Compound & Space group & Case & Method & Ionization energy calculated with the slab's functional [eV] & Electron affinity (EA) from the exchange-correlation functional used for the slab [eV] \\
\hline
rhombohedral InGa(BO₃)₂ & R3̄ & (101̄4) slab, against: GaAs & r2SCAN+rVV10 & 8.11 & 3.81 \\
ScGeO2N & C2/m & (001) surface & r2SCAN meta-GGA & 6.72 & 3.20 \\
tetragonal sodium radium strontium arsenide (Na₂RaSrAs₂) & P4/nmm & (001) slab & r2SCAN+rVV10 & 1.77 & 1.04 \\
Li2TiF6 & P-31m & (10-10) surface, against: InP & r2SCAN+rVV10 & 9.01 & 3.78 \\
orthorhombic BiCdO₂I & Amm2 & (010) slab, against: water & r2SCAN+rVV10 & 5.61 & 3.40 \\
Ra2ZnN2 & I4/mmm & (110) surface & r2SCAN+rVV10 & 2.63 & 2.04 \\
rhombohedral CdAl₂O(BO₃)₂ & R32 & (011̄2) slab & r2SCAN+rVV10 & 6.48 & 2.22 \\
tetragonal calcium yttrium aluminum oxide (CaYAlO₄) & I4mm & (100) slab, against: InP & r2SCAN meta-GGA & 5.04 & 0.95 \\
rhombohedral GaAl₃P₂Se₂ & R3m & (112̄0) slab & r2SCAN+rVV10 & 5.17 & 3.73 \\